First-principles data

formula	symmetry	system	theory	remark	result
(1 0 0) ScSeS surface	P21	t_film = 11.0 Å	DFT (r2SCAN)	doubtful: the cell's symmetry or starting geometry may have kept it from a lower structure	theoretical band gap 0.00 eV
Bi5AuCa8	I-4	-	DFT-PBEsol	-	a-axis lattice constant 9.473 Å; cell parameter along the c axis 9.494 Å
Sn2Ir3Ti2	R3m	-	PET-OMat-S (machine-learned potential)	-	lowest optical-branch frequency at the BZ center (negative for an imaginary mode) 72.91 1/cm
V3MoRu12	Imm2	-	DFT (r2SCAN)	-	elastic-constant Debye temperature T_D 477.2 K
Co4Zr3Ge4	C2/m	Zn-for-Co substitution, site fraction 1/12	hybrid DFT (HSE06)	-	energy of substitution -0.13 eV
PtSn2Hf2Se10	Cm	2D sheet, 2-layer-thick film	HISS+SOC	-	theoretical band gap 1.53 eV
Al2IrO6	P42/mnm	neutral O vacancy (site 2 of 2), supercell size: 36 atoms	hybrid DFT (HSE06)	-	density of states within about 0.4 eV of the Fermi energy 0.203 states/eV per atom
BaSrCa2Sb2O	I4mm	(100) surface, 7.2 Å film	DFT-PBEsol	-	surface energy 0.95 J/m^2
NbZr3Hf	-	(010)-cut slab, ≈14-Å-thick layer, indices in the ordered crystal's lattice basis	HSE03	-	theoretical band gap 0.00 eV
AgY2Mg	P4/mmm	-	PET-OMat-S (machine-learned potential)	without LO-TO splitting	highest-frequency Γ mode without LO–TO splitting 220 1/cm
NbRuCo4	F-43m	Ta substituting for Nb, 1 in 4	rVV10	-	density of states within about 0.4 eV of the Fermi energy 1.379 states/eV per atom; DOS spin polarization near E_F -36.68 %; total spin moment per cell 22.38 Bohr magnetons; maximum local spin moment 1.301 Bohr magnetons
(1 1 0) AgPdSrBa surface	F-43m	t_film = 10.8 Å	DFT (LDA)	doubtful: it includes the strain energy of another functional's geometry	surface energy 0.55 J/m^2
In7Pd2Ca	I4/mmm	neutral In vacancy (10-fold site), supercell size: 30 atoms	hybrid DFT (HSE06)	-	density of states within about 0.4 eV of the Fermi energy 0.366 states/eV per atom
Cd5STe4	Cm	neutral interstitial Cu atom, supercell size: 30 atoms	DFT (r2SCAN)	doubtful: the moment doesn't fit the electron count, so bands are partly filled on this k-mesh	total spin moment per cell 0.767 Bohr magnetons; maximum local spin moment 0.058 Bohr magnetons
BiAgBa	P4/nmm	-	hybrid DFT (HSE06)	-	theoretical band gap 0.00 eV
Cs3IrF6	C2/m	-	DFT-PBEsol	-	atomic volume 21.1 Å³/atom
CrNi14Cu	P4/mmm	neutral Ni vacancy (site 5 of 5), 32-atom cell, from the pure elements	PET-OMat-S (machine-learned potential)	-	ΔE_f 1.62 eV
In4Se5S3	Cm	-	r2SCAN+D3(BJ)	-	ΔH_f -0.56 eV per atom
MgCaSrPSb	Cmc21	-	SevenNet-l3i5 (machine-learned potential)	-	ΔH_f -1.00 eV per atom
Ga5PAs4	I-4m2	(100) surface, 6.0 Å film	DFT-PBEsol	-	electron affinity 4.92 eV
CaRu2Ga3	Cmcm	(110) surface, 6.0 Å film	DFT (r2SCAN)	-	surface energy 1.41 J/m^2
Y3Ir2Pd	C2/m	Ni substituting for Pd, 1 in 4	DFT (r2SCAN)	-	a-axis lattice constant 4.902 Å; unit-cell parameter b 14.71 Å; cell parameter along the c axis 3.363 Å; average bond length at the dopant site (14 nearest neighbors) 3.161 Å; change in cell volume per atom -0.764 %
Pd6La2B	R-3m	Al-for-B substitution, site fraction 1/4	hybrid DFT (HSE06)	-	density of states within about 0.4 eV of the Fermi energy 0.242 states/eV per atom
(0 0 1) MoTiSi surface	Pnma	t_film = 4.0 Å	HISS	-	theoretical band gap 0.00 eV
Pb4Sn2Mg2Te7S	P1	-	DFT-PBEsol	doubtful	CBM effective mass 0.22 mₑ
(0 0 1) AgPdO2 surface	P2/m	t_film = 14.0 Å	DFT (r2SCAN)	-	vacuum work function 5.51 eV
ReW2S3Se3	Cm	2D sheet, 1-layer slab	rVV10	-	density of states within about 0.2 eV of the Fermi energy 0.576 states/eV per atom
Ga2InMg9	P4/mmm	-	hybrid DFT (HSE06)	-	density of states within about 0.4 eV of the Fermi energy 0.347 states/eV per atom
(0 1 0) Al2Au4Sr3 surface	C2/m	t_film = 4.6 Å	HISS	-	vacuum work function 3.09 eV
(0 0 1) AgScSe2 surface	P212121	t_film = 19.6 Å	DFT (r2SCAN)	-	surface energy 0.48 J/m^2
cubic SrTiO3	Pm-3m	Gd substituting for Ti, 12.5% Gd	DFT (r2SCAN)	-	total spin moment per cell 6 Bohr magnetons; maximum local spin moment 6.492 Bohr magnetons
monoclinic TaLaO4	-	-	hybrid DFT (HSE06)	doubtful: it includes the strain energy of another functional's geometry	ΔH_f -3.41 eV per atom